Q: What does HSE06 give for tetragonal BaRuNiAs2 [I-4m2]?
A: The computed band gap is 0.0 eV.